Calculated properties

G0W0@ωB97X-D3(BJ)//ωB97X-D3(BJ) gives gaseous SiH2FI (name: fluoroiodosilane) a binding energy of occupied level 7 counted down from the HOMO, degenerate levels counted once of 19.2 eV.